DFT results

r2SCAN+rVV10 with HSE06 band edges predicts that lutetium titanate (110) [Fd-3m] with a gadolinium titanate (110) [Fd-3m] overlayer (remark: 4f levels left out) has a VBO (Gd2Ti2O7 relative to Lu2Ti2O7) of -0.14 eV and a CBO (Gd2Ti2O7 relative to Lu2Ti2O7) of 0.08 eV.

r2SCAN+rVV10 with HSE06 band edges predicts that barium tritelluride (001) [P-42_1m] with a zinc gallium selenide (001) [I-4] overlayer has a VBO (ZnGa2Se4 relative to BaTe3) of 0.27 eV and a CBO (ZnGa2Se4 relative to BaTe3) of 1.32 eV.